Q: What does DD-r²SCANH give for ordered Cs0.75Rb0.25PbBr3 (space group #229)?
A: The calculated VBM–CBM gap is 3.03 eV.

Task: estimate the HSE06 result for PdV5 (110) (space group #12) (11.4 Å thick layer).
Answer: calculated VBM–CBM gap 0.00 eV